Computed values

According to r2SCAN+rVV10, the TlNdTe2(0001) surface [R-3m] has a surface energy per unit area of 0.32 J/m2.

At the r2SCAN level, the CrB-type HfPt(010) surface shows a surface energy per unit area of 1.86 J/m2.

At the r2SCAN level, the Zr5Al3(211) surface [I4/mcm] shows a surface energy per unit area of 1.86 J/m2.

According to r2SCAN, the HfVW(101) surface [Imma] has a surface energy per unit area of 2.80 J/m2.